Calculated properties

| compound | symmetry | method | magnetic moment [μB per atom] |
|---|---|---|---|
| tetragonal strontium magnesium molybdate | - | r2SCAN+U | 0.00 |
| Ta4CN3 | P-6m2 | r2SCAN | 0.00 |